Computed values

We ran PBE0-D3(BJ)//ωB97X-D3(BJ) on gaseous Si(nPr)F3 (name: trifluoro(propyl)silane) (remark: this method's mean absolute error is over its lab check's limit; the ion is at best metastable; a dipole-bound anion wouldn't show in this basis) and found that its electron affinity E(optimized neutral) − E(optimized anion) is -0.79 eV.
When gaseous Sc(NH2)3 (name: triamidoscandium) is calculated with ωB97M-V//ωB97X-D3(BJ) (remark: not checked against measurements; the ion is at best metastable), the electron affinity E(optimized neutral) − E(optimized anion) is -0.04 eV and the anion vertical detachment energy is 0.25 eV.
When gaseous CHFClBr (name: bromochlorofluoromethane) is calculated with PBE0-D3(BJ)//ωB97X-D3(BJ) (remark: not checked against measurements), the EA_ad (anion is a loosely bound fragment complex) is 1.10 eV.
When gaseous AlH3(PMe3) (name: trihydrido(trimethylphosphine)aluminium) is calculated with ωB97M-V//ωB97X-D3(BJ) (remark: not checked against measurements; the ion is at best metastable; a dipole-bound anion wouldn't show in this basis), the EA_ad (anion is a loosely bound fragment complex) is -0.56 eV.